DFT results

* S-decorated Σ5 (210)[001] symmetric tilt GB in face-centred cubic Cu, sitting substitutionally on Cu positions, solute excess counted as 3.5 solute atoms per nm²: LAK + Landauer transport (remark: the same calculation in r2SCAN missed its lab check on pure metals' clean boundaries) excess specific resistance relative to the clean boundary 0.54 fΩ m², specific resistance (resistance × area) 0.686 fΩ m², average electron reflection coefficient 44.2 %, Landauer conductance per unit area 0.6443 ×10¹⁵ S/m²
* O-decorated Σ5 (210)[001] symmetric tilt GB in face-centred cubic Rh, interstitial segregant, 1.24 atoms/nm² of boundary: LAK + Landauer transport (remark: the same calculation in r2SCAN missed its lab check on pure metals' clean boundaries; may not be converged) excess specific resistance relative to the clean boundary 0.033 fΩ m², specific resistance (resistance × area) 0.334 fΩ m², average electron reflection coefficient 44.2 %, Landauer conductance per unit area 1.322 ×10¹⁵ S/m²
* O interstitial at the asymmetric Σ23 (5 1̄4 3)/(5̄ 1̄3 6) grain boundary in bcc Mo (40.5° misorientation), site 2 of 86, sorted from most to least stable with an ML potential, 0.66 solute atoms nm⁻²: LAK + Landauer transport (remark: the same calculation in r2SCAN missed its lab check on pure metals' clean boundaries) excess specific resistance relative to the clean boundary 0.058 fΩ m², specific resistance (resistance × area) 1.03 fΩ m², mean reflection coefficient for electrons arriving from the (5 1̄4 3) grain 55.2 %, mean reflection coefficient for electrons arriving from the (5̄ 1̄3 6) grain 54.4 %, Landauer conductance per unit area 0.5301 ×10¹⁵ S/m²
* interstitial C at an asymmetric Σ75 (3 4̄ 0)/(2 1̄1 10) GB in fcc Ir, 52.2°, site 2 of 160, sorted from most to least stable with an ML potential, 0.9 solute atoms nm⁻²: r²SCAN + Landauer transport (remark: this method missed its lab check on pure metals' clean boundaries) excess specific resistance relative to the clean boundary 0.018 fΩ m², specific resistance (resistance × area) 0.605 fΩ m², mean reflection coefficient for electrons arriving from the (3 4̄ 0) grain 55.4 %, mean reflection coefficient for electrons arriving from the (2 1̄1 10) grain 54.7 %, Landauer conductance per unit area 0.9101 ×10¹⁵ S/m²